First-principles data

Sr$_2$Pt$_6$GeP in Pmmn was studied in r2SCAN, where its cell volume per atom equals 20 Å³ per atom.
Within r2SCAN, Pt2Cu3Zn4 in C2/m is found to have an average Bader charge of Pt of -0.98 e, an average Bader charge of Cu of 0.09 e and an average Bader charge of Zn of 0.42 e.
Within r2SCAN, Mg$_2$Ni$_7$ in C2/m is found to have a second-order elastic constant C$_{11}$ of 252 GPa, a second-order elastic constant C$_{12}$ of 107 GPa, a second-order elastic constant C$_{13}$ of 88.3 GPa, a second-order elastic constant C$_{22}$ of 243 GPa, a second-order elastic constant C$_{23}$ of 82.0 GPa and a second-order elastic constant C$_{33}$ of 284 GPa.
Fe$_2$Rh$_9$Pd in P4/mmm was studied in r2SCAN, where its shortest Fe–Rh distance equals 2.65 Å, its Rh–Rh nearest-neighbor distance equals 2.66 Å and its shortest Rh–Pd distance equals 2.68 Å.